Simulation summary

LaYSeS (Cm) | BEEF-vdW | density of states N(E) averaged over approximately EF ± 0.4 eV 0.536 states/eV per atom
Ca2VNi2 (C2/m) | PBEsol+DMFT | long-time d-shell moment in the paramagnet (maximum over sites) 2.802 μB | instantaneous d-shell moment (maximum over sites) 3.170 μB